{"formula": "Pt/Pd/Ru(0001) under −1.5% strain", "xc": "VASP (RPBE)", "d-band center [eV]": -2.18, "min. ΔEex with the 2nd layer [eV]": -0.02, "OH adsorption energy relative to the scaling line [eV]": 0.34, "ORR overpotential η_ORR [V]": 0.439, "HER overpotential [V]": 0.01}